Simulation summary

crystal; case; theory; remark; electron affinity [eV]
InSbSeTe2; sheet; HSE06@PBE; doubtful; 4.11
HfZrSe4; sheet; r2SCAN; -; 5.07
hafnium disulfide; two-dimensional structure, uniaxial strain εxx = +1%, x ∥ shortest lattice vector; PBEsol; -; 5.25
SnSSe; two-dimensional structure; HSE06; doubtful; 5.47
indium monosulfide; two-dimensional structure; LDA; -; 4.62
SnSiS2Se2; sheet, +2.4% biaxial strain in its plane; SCAN; doubtful; 5.68
tin diselenide; two-dimensional structure, in the unit cell of PtSe2; PBE; -; 5.11
tungsten ditelluride; two-dimensional structure, biaxially strained in plane by +0.75%; HSE06@PBE; doubtful: the step to a band edge, which was taken from another method's bands, may not hold here; 3.34
CuF2; sheet, on the lattice of AgF2; PBE+U; -; 5.56
indium monoselenide; two-dimensional structure; HSE06@PBE; -; 3.55
HfSSe; two-dimensional structure; PBEsol; -; 5.09
ZrSnS4; two-dimensional structure, biaxially strained in plane by +1%; PBEsol; -; 6.32